DFT results

CaIn₂PbBr₆ (#146), neutral Vac_In center (site 2 of 2), 30-atom supercell / mTASK / total spin magnetic moment of the cell 1 μB / highest spin moment of any atom 0.425 μB
Pt₃Cu₂ (#164) / DFT-r2SCAN / volume 14.0 Å3/atom
HfSn3S6Se2 (Pm), neutral Sn vacancy (next to 2 S and 4 Se), 24-atom cell, from the pure elements / optB86b-vdW (remark: doubtful: it includes the strain energy of another functional's geometry) / defect formation energy 3.38 eV
HfTa₅C₆ (#12), neutral Vac_C center (site 1 of 2), 36-atom supercell / DFT-r2SCAN / average nearest-neighbor outward relaxation at the defect site 0.088 Å / maximum host-atom displacement 0.107 Å